Computed values

r²SCAN on r²SCAN+rVV10 geometries gives a surface O atom (bonded to H and 3 Hf; 1.6 Å below the adsorbate-free surface's top heavy atom) beside the adsorbed product of the step O-H* + Ta(NMe2)5 → O-Ta(NMe2)4* + HNMe2 on amorphous HfO2 bearing 6.7 OH groups per square nanometer (coverage 0.84 per nm²) (remark: one small patch, and a learned potential made the glass; the product may have lower forms) a ground-state Bader charge of O of -1.35 e and a net Bader charge of the core-ionized oxygen atom, core-hole charge included of -0.84 e.